Simulation summary

r2SCAN+rVV10 with HSE06 band edges run on F-43m ZnTe(110) on F-43m BeS(110) finished: VBO (ZnTe relative to BeS) = 1.68 eV, CBO (ZnTe relative to BeS) = -0.361 eV
r2SCAN+rVV10 with HSE06 band edges run on TiO2(101) (I41/amd)/ScAlN2(100) (Pmc21) [wurtzite (11-20)] finished: VBO (TiO2 relative to ScAlN2) = -2.68 eV, CBO (TiO2 relative to ScAlN2) = -3.30 eV
r2SCAN+rVV10 with HSE06 band edges run on P212121 BaGeO3(001) on P42/mnm SnO2(101) finished: VBO (BaGeO3 relative to SnO2) = -0.738 eV, CBO (BaGeO3 relative to SnO2) = 1.91 eV
r2SCAN+rVV10 with HSE06 band edges run on LiF(100) (Fm-3m)/YOF(0001) (R-3m) finished: VBO (LiF relative to YOF) = -2.28 eV, CBO (LiF relative to YOF) = 2.91 eV
r2SCAN+rVV10 with HSE06 band edges run on BAs(110) (F-43m)/BeS(110) (F-43m) finished: VBO (BAs relative to BeS) = 2.56 eV, CBO (BAs relative to BeS) = 0.239 eV
r2SCAN+rVV10 with HSE06 band edges run on Fm-3m KF(100) on Fm-3m MgS(100), fit 2 finished: VBO (KF relative to MgS) = -4.50 eV, CBO (KF relative to MgS) = 0.0613 eV
r2SCAN+rVV10 with HSE06 band edges run on P3121 GeO2(10-10) on I41/amd TiO2(101) finished: VBO (GeO2 relative to TiO2) = -0.837 eV, CBO (GeO2 relative to TiO2) = 1.00 eV
r2SCAN+rVV10 with HSE06 band edges run on BaF2(111) (Fm-3m)/Ag5SbS4(010) (Cmc21) finished: VBO (BaF2 relative to Ag5SbS4) = -3.40 eV, CBO (BaF2 relative to Ag5SbS4) = 3.95 eV
r2SCAN+rVV10 with HSE06 band edges run on CdO(100) (Fm-3m)/BiO2(11-1) (C2/c) finished: VBO (CdO relative to BiO2) = 1.18 eV, CBO (CdO relative to BiO2) = -0.251 eV
r2SCAN+rVV10 with HSE06 band edges run on P-3m1 MgBr2(0001) on Pm-3m KHgF3(100) finished: VBO (MgBr2 relative to KHgF3) = -2.00 eV, CBO (MgBr2 relative to KHgF3) = 1.29 eV
r2SCAN+rVV10 with HSE06 band edges run on MoTe2(0001) (P63/mmc)/RbHoSe2(0001) (R-3m) (remark: 4f levels left out) finished: VBO (MoTe2 relative to RbHoSe2) = -0.961 eV, CBO (MoTe2 relative to RbHoSe2) = -2.32 eV
r2SCAN+rVV10 with HSE06 band edges run on BaF2(110) (Fm-3m)/KN3(001) (I4/mcm) finished: VBO (BaF2 relative to KN3) = -1.38 eV, CBO (BaF2 relative to KN3) = 1.93 eV
r2SCAN+rVV10 with HSE06 band edges run on LiCl(100) (Fm-3m)/Ca2V2O7(101) (P-1) finished: VBO (LiCl relative to Ca2V2O7) = -0.488 eV, CBO (LiCl relative to Ca2V2O7) = 2.90 eV
r2SCAN+rVV10 with HSE06 band edges run on BeAl2O4(100) (Pnma)/AlO2H(100) (Pnma) finished: VBO (BeAl2O4 relative to AlO2H) = 0.933 eV, CBO (BeAl2O4 relative to AlO2H) = 1.49 eV
r2SCAN+rVV10 with HSE06 band edges run on Fd-3m MgAl2O4(100) on F-43m SiGe(110), fit 2 finished: VBO (MgAl2O4 relative to SiGe) = -4.73 eV, CBO (MgAl2O4 relative to SiGe) = 1.54 eV
r2SCAN+rVV10 with HSE06 band edges run on MgF2(100) (P42/mnm)/CaSc2O4(001) (Pnma) finished: VBO (MgF2 relative to CaSc2O4) = -3.47 eV, CBO (MgF2 relative to CaSc2O4) = 0.966 eV
r2SCAN+rVV10 with HSE06 band edges run on KMgF3(110) (Pm-3m)/Ga2O3(100) (C2/m) finished: VBO (KMgF3 relative to Ga2O3) = -3.50 eV, CBO (KMgF3 relative to Ga2O3) = 2.13 eV
r2SCAN+rVV10 with HSE06 band edges run on SiO2(101) (P41212)/Ba5Nb4O15(0001) (P-3m1) finished: VBO (SiO2 relative to Ba5Nb4O15) = -3.69 eV, CBO (SiO2 relative to Ba5Nb4O15) = -0.238 eV
r2SCAN+rVV10 with HSE06 band edges run on Fm-3m Li2Se(110) on Imma Zn2SnO4(010) [spinel (110)] finished: VBO (Li2Se relative to Zn2SnO4) = 1.54 eV, CBO (Li2Se relative to Zn2SnO4) = 2.40 eV
r2SCAN+rVV10 with HSE06 band edges run on ZnS(110) (F-43m)/SiC(110) (F-43m) finished: VBO (ZnS relative to SiC) = -0.490 eV, CBO (ZnS relative to SiC) = 0.690 eV
r2SCAN+rVV10 with HSE06 band edges run on MgO(100) (Fm-3m)/SiC2N4(100) (Pn-3m) finished: VBO (MgO relative to SiC2N4) = -0.892 eV, CBO (MgO relative to SiC2N4) = 0.238 eV
r2SCAN+rVV10 with HSE06 band edges run on WSe2(0001) (P63/mmc)/Tm2O2S(0001) (P-3m1) (remark: 4f levels left out) finished: VBO (WSe2 relative to Tm2O2S) = 0.809 eV, CBO (WSe2 relative to Tm2O2S) = -1.91 eV
r2SCAN+rVV10 with HSE06 band edges run on Pnnm FeP2(010) on I-42d CuInSe2(101) finished: VBO (FeP2 relative to CuInSe2) = -0.526 eV, CBO (FeP2 relative to CuInSe2) = 0.346 eV
r2SCAN+rVV10 with HSE06 band edges run on Pm-3m BaZrO3(100) on P21/c As2Se3(010) finished: VBO (BaZrO3 relative to As2Se3) = -0.978 eV, CBO (BaZrO3 relative to As2Se3) = 1.74 eV